According to PBEsol, Sr2PdPtGe6 (Amm2) has a lowest optical phonon at the zone centre (negative if imaginary) of 79.83 cm⁻¹.